Calculated properties

formula, symmetry, functional, remark, magnetic moment [μB/atom]
KSr4GaAs2Te3, P42/m, r2SCAN+rVV10, -, 0.00
Rb3YIrO6, R-3c, r2SCAN, -, 0.00
Bi2Zr6N5, R-3m, r2SCAN+rVV10, -, 0.00
Hf4GaPb2N2, P63/mmc, r2SCAN, -, 0.00
Pt8Te, P-3m1, r2SCAN+rVV10, -, 0.00
YBe2, P6/mmm, r2SCAN+rVV10, -, 0.00
TbNiB, P4/nmm, r2SCAN, 4f moments left out; the magnetic order is undecided, 0.09
Na2LiSb, P63/mmc, r2SCAN+rVV10, -, 0.00